Q: What does DFT (PBEsol) give for Li2BaSrBi2 in P-3m1?
A: The ΔE_f is -0.87 eV per atom.

Task: estimate the HSE06 hybrid DFT result for a (010) slab of K2PbSeTe in P21/m (d_slab = 11.3 Å).
Answer: average nearest-neighbor distance 2.961 Å, film thickness measured between the outermost atomic centers 10.61 Å and shortest interatomic distance 2.628 Å

Q: What does DFT (PBEsol) give for Au substituting for Ru (4-fold site) in MgRu6As4 in P-6m2 (1 in 18)?
A: The ΔE_sub is 0.60 eV.

Q: What does r2SCAN meta-GGA give for the (110) surface of Nb3Ni2 in I4/mmm (4.5 Å film)?
A: The surface energy σ is 2.14 J/m².

Q: What does HSE06 hybrid DFT give for Se(i)⁰ in PtPd3Se8 in C2/m (36-atom supercell, elemental reference states) (remark: doubtful: it includes the strain energy of another functional's geometry)?
A: The defect formation enthalpy ΔH_f is 2.19 eV.

Q: What does HSE06 hybrid DFT give for a neutral Zn vacancy (next to 4 Se) in Hg2Zn3Se4Te in R3m (40-atom cell)?
A: The calculated largest eigenvalue gap in the neighborhood of the Fermi level is 0.879 eV and the calculated gap between the highest occupied and lowest unoccupied levels is 0.000 eV.

Task: estimate the r2SCAN+D3(BJ) result for the (001) surface of Y2Nb2C3 in C2/m (10.9 Å film).
Answer: surface energy σ 2.03 J/m²

Task: estimate the r2SCAN+SOC result for a neutral Sb vacancy (next to 10 Ti) in Ti10VSb5 in C2 (32-atom cell, from the pure elements) (remark: doubtful: it includes the strain energy of another functional's geometry).
Answer: defect formation enthalpy ΔH_f 3.98 eV

Q: What does r2SCAN meta-GGA give for Sc(V) in C15 TaV2 in Fd-3m (1 of 16 replaced)?
A: The ΔE_sub is 2.27 eV.

Task: estimate the HSE06 hybrid DFT result for a neutral Ta vacancy in Hf2Ta2NbC5 in I4/mmm (50-atom cell).
Answer: N(E) within ~0.4 eV of E_F 0.192 states/eV per atom

Q: What does HSE06 hybrid DFT give for a (100) slab of SrRuPF in P4/nmm (d_slab = 8.0 Å)?
A: The N(E) within ~0.2 eV of E_F is 0.232 states/eV per atom.

Task: estimate the r2SCAN+D3(BJ)-ATM result for F(i)⁰ in Ba2F2BrI in P4mm (24-atom supercell, elemental reference states).
Answer: defect formation enthalpy ΔH_f -1.15 eV

Task: estimate the r2SCAN+D3(BJ) result for a neutral K vacancy (site 1 of 2) in K2TaNbO6 in Cm (30-atom cell, from the pure elements) (remark: doubtful: it includes the strain energy of another functional's geometry).
Answer: defect formation enthalpy ΔH_f 5.31 eV

Task: estimate the DFT (PBEsol) result for MoRuAl4 in Cmmm.
Answer: N(E) within ~0.2 eV of E_F 0.910 states/eV per atom, isotropic shear modulus μ (Hill approximation) 46.74 GPa, Hill Young's modulus E_H 127.7 GPa, VRH Poisson's ratio 0.366, speed of sound (longitudinal, polycrystalline) 6.138 km s⁻¹ and transverse wave speed c_T in a polycrystalline solid 2.825 km s⁻¹

Task: estimate the HSE06 hybrid DFT result for a (010) slab of InGa4NAs4 in Cm (d_slab = 3.9 Å).
Answer: E_vac − E_CBM 3.19 eV

Q: What does PET-OMat-S+D3(BJ) (machine-learned potential) give for Al2Ga4Te3S3 in Cm?
A: The ΔE_f is -0.53 eV per atom.

Task: estimate the HSE06 hybrid DFT result for AlB2-type VB2 in P6/mmm.
Answer: N(E) within ~0.4 eV of E_F 0.288 states/eV per atom

Q: What does rVV10 give for V(Ba)⁰ in BaCrNiAs2 in I-4m2 (25-atom supercell, elemental reference states) (remark: doubtful: it includes the strain energy of another functional's geometry)?
A: The defect formation enthalpy ΔH_f is 2.06 eV.

Q: What does r2SCAN-L give for BaCaSb in P4/nmm?
A: The N(E) within ~0.4 eV of E_F is 1.159 states/eV per atom.

Q: What does OFR2 give for MgRh2Ni in I-4m2 (remark: doubtful: it includes the strain energy of another functional's geometry)?
A: The ΔE_f is -0.13 eV per atom.

Q: What does HSE06 hybrid DFT give for the (11-20) surface of HfAuAl in P-6m2 (4.4 Å film)?
A: The work function Φ is 4.53 eV.

Q: What does DFT (PBEsol) give for V(Al)⁰ (next to 5 Al, 4 Co and 1 Sc) in ScCo4Al8 in I4/mmm (26-site supercell) (remark: doubtful: it relaxed to a cell whose proportions differ from the given one's by over 8%)?
A: The N(E) within ~0.4 eV of E_F is 0.729 states/eV per atom.

Q: What does optB88-vdW give for Hg(Zn) in Hf4ZnGaN2 in P-6m2 (1 of 4 replaced)?
A: The N(E) within ~0.4 eV of E_F is 0.319 states/eV per atom.

Task: estimate the r2SCAN meta-GGA result for Al(Co) in MgLa2CoC in P4/mmm (1 of 6 replaced).
Answer: ΔE_sub -0.19 eV

Task: estimate the SevenNet-l3i5 (machine-learned potential) result for Co(Cu) in Cu2NiAsS4 in I-42m (1 of 8 replaced).
Answer: ΔE_sub -0.15 eV

Q: What does HSE06 hybrid DFT give for a (0001) slab of Na2Li2PbSb2 in R-3m (d_slab = 8.4 Å)?
A: The E_vac − E_CBM is 1.68 eV.

Task: estimate the rVV10 result for V(Cl)⁰ (site 2 of 2) in Mn2Cl2BrI in Cm (24-site supercell) (remark: doubtful: the cell, or its vacuum, may be too small for this result).
Answer: calculated largest eigenvalue gap in the neighborhood of the Fermi level 0.520 eV and calculated gap between the highest occupied and lowest unoccupied levels 0.029 eV

Q: What does r2SCAN meta-GGA give for a (001) slab of K2NiF4-type Ca2SiO4 (d_slab = 17.4 Å)?
A: The E_vac − E_CBM is 0.59 eV.

Q: What does HSE06@PBE give for Rb2SnI6 in P21/c?
A: The calculated energy band gap is 1.37 eV.

Task: estimate the HISS+SOC result for a two-dimensional (2D) nanosheet of ScSe2 in P-1 (3 layers thick) (remark: doubtful).
Answer: CBM effective mass 1.19 mₑ

Q: What does HSE06+D3 give for ZrTiS4 in P-1?
A: The lattice parameter a is 3.531 Å, the b-axis length is 6.118 Å, the length of lattice vector c is 6.890 Å, the D_calc is 3.467 g/cm³, the average nearest-neighbor distance is 2.446 Å and the mean bond length at the Zr site for 6-fold coordination is 2.535 Å.

Task: estimate the mTASK result for a (100) slab of LaIrAuAl5 in Imm2 (d_slab = 10.3 Å).
Answer: work function Φ 4.01 eV